Within r²SCAN+rVV10//rev-vdW-DF2, the surface reaction CF2_ads → CF_ads + F_ads on single-crystal Ru(0001) (remark: not checked against measurements) is found to have a reaction energy with each species adsorbed separately of -1.41 eV.